ordered In₀.₂₅Al₀.₇₅P (space group P4̄3m, cubic), Mo interstitial, ordered phase of the alloy
functional: r2SCAN meta-GGA
QTAIM charge of the Mo atom with the defect in the +3 charge state: 0.81 e
QTAIM charge of the Mo atom with the defect in the +2 charge state: 0.50 e
QTAIM charge of the Mo atom with the defect in the +1 charge state: 0.17 e
QTAIM charge of the Mo atom with the defect in the 0 charge state: -0.10 e